Crystal, Symmetry, System, Functional, Density of states within about 0.2 eV of the Fermi energy [states/eV per atom], Spin polarisation of the electronic states near the Fermi level [%], Maximum local spin moment [μ_B]
Co2Pt, C2/m, "(100) surface, 15.4 Å film", HSEsol, 0.254, -18.10, 2.324